Calculated properties

TM predicts that ScCo3B2 (P6/mmm, #191) (+3% [11-20] uniaxial strain) has a calculated band gap of 0.00 eV.